Computed values

| formula | case | functional | shortest bond from adsorbate O to surface Ir [Å] | shortest bond from adsorbate C to surface Ir [Å] | O-C bond length within the adsorbate [Å] | C-H bond length within the adsorbate [Å] | C-C bond length within the adsorbate [Å] | longest C-F bond length within the adsorbate [Å] |
|---|---|---|---|---|---|---|---|---|
| CF3CHO on Ir(111) with 3.9 preadsorbed N atoms per nm² | surface cell area 1.03 nm² | rev-vdW-DF2 | 2.01 | 2.14 | 1.38 | 1.11 | 1.53 | 1.36 |